DFT results

Rh₄Ni₅(100) surface [I4/mmm], 3.9 Å thick by HSE (remark: doubtful: it includes the strain energy of another functional's geometry) -> specific surface energy 1.94 J/m²